[r²SCAN+rVV10 with HSE06 band edges] body-centered tetragonal In(110)/aragonite-type NdBO3(101) Schottky contact, coincidence cell 2 (remark: this method failed a lab check: a barrier's change between two metals on one substrate; 4f levels left out): Φ_Bn = 2.57 eV, Φ_Bp = 3.86 eV
[r²SCAN with HSE06 band edges] SiGe(100) with a LaSi overlayer (remark: this method failed a lab check: a barrier's change between two nitrides or other such compounds on Si or Ge): Φ_Bn = 0.436 eV, Φ_Bp = 0.598 eV
[r²SCAN with HSE06 band edges] InGaAs2(001) with a Tm overlayer (remark: this method failed a lab check: a barrier's change between two contacts on one III–V crystal; this method failed a lab check: a barrier's change between two nitrides or other such compounds on Si or Ge; 4f levels left out): Φ_Bn = -0.236 eV, Φ_Bp = 0.755 eV
[r²SCAN+rVV10 with HSE06 band edges] hexagonal Zr(10-10)/perovskite YCrO3(110) Schottky contact (remark: this method failed a lab check: a barrier's change between two metals on one substrate): Φ_Bn = 1.16 eV, Φ_Bp = 3.27 eV
[r²SCAN+rVV10 with HSE06 band edges] Fm-3m NbC(100) on C2/c LuNbO4(110) (remark: this method failed a lab check: a barrier's change between two metals on one substrate): Φ_Bn = 1.35 eV, Φ_Bp = 3.85 eV
[r²SCAN+rVV10 with HSE06 band edges] hexagonal AuSn(0001)/orthorhombic Au2O3(010) Schottky contact, coincidence cell 2 (remark: this method failed a lab check: a barrier's change between two metals on one substrate): Φ_Bn = 1.21 eV, Φ_Bp = 1.29 eV
[r²SCAN+rVV10 with HSE06 band edges] monolayer PtTe2 on Cu3Au(111) (remark: this method failed a lab check: a barrier's change between two contacts, against spectra): Φ_Bn = 0.776 eV, Φ_Bp = -0.125 eV
[r²SCAN+rVV10 with HSE06 band edges] fcc Pd(100)/Ruddlesden-Popper Ba2ZrS4(001) Schottky contact (remark: this method failed a lab check: a barrier's change between two metals on one substrate): Φ_Bn = -0.266 eV, Φ_Bp = 1.63 eV